DFT results

| Compound | Space group | Theory | Maximum ρλ over the transport axes [×10⁻¹⁶ Ω m²] |
|---|---|---|---|
| FeIr<sub>5</sub>Al<sub>6</sub> | Cmmm, No. 65 | r2SCAN meta-GGA | 22.3 |